DFT results

C₈H₅BrO₃ [P2₁/c] / r²SCAN+rVV10 / energy offset between the first and second valence bands 0.00 eV
CsCu2AuS2 [C2/m] / r²SCAN+rVV10 / energy offset between the first and second valence bands 0.09 eV
K₂CaH₄ (potassium calcium hydride) [I4/mmm] / r2SCAN meta-GGA / energy offset between the first and second valence bands 0.11 eV
C₁₈H₁₆N₂S₃ [C2/c] / r²SCAN+rVV10 / energy offset between the first and second valence bands 0.00 eV
MgTiTeO₆ [P-31c] / r2SCAN meta-GGA / energy offset between the first and second valence bands 0.00 eV
Ca2C3 [Fdd2] / r2SCAN meta-GGA / energy offset between the first and second valence bands 0.00 eV
β-KSiH₃ [Pnma] / r2SCAN meta-GGA / energy offset between the first and second valence bands 0.00 eV
Ca₄AsS₂Cl [I4/mmm] / r2SCAN meta-GGA / energy offset between the first and second valence bands 0.00 eV